| crystal | space group | functional | Debye temperature from elastic constants [K] |
|---|---|---|---|
| In2GaP3 | Imm2 | PET-OMat-S (machine-learned potential) | 320.2 |
| PaN | P6₃mc | MACE-MPA-0 (machine-learned potential) | 218.4 |
| NbSeF₂ | P4/mmm | PBE | 373.8 |
| B₃P₂Sb | Imm2 | MACE-MPA-0 (machine-learned potential) | 527.2 |
| ordered AlP₀.₈₇₅As₀.₁₂₅ | Cm | MACE-MPA-0+D3(BJ) (machine-learned potential) | 496.9 |
| ordered PbS₀.₂Te₀.₈ | I4/mmm | PBE | 177.6 |
| In2GaN3 | P3m1 | r2SCAN | 433.3 |
| GeSi₂ | I4̄m2 | PBEsol | 496.9 |
| Ge9Si | R3m | Tersoff (force field) | 394.3 |
| ordered ZnS₀.₆Se₀.₂Te₀.₂ | R3m | LDA | 308.2 |
| ordered InP₀.₂As₀.₄Sb₀.₄ | Imm2 | SevenNet-l3i5 (machine-learned potential) | 201.0 |
| ZrAg | R-3m | MEAM (force field) | 249.9 |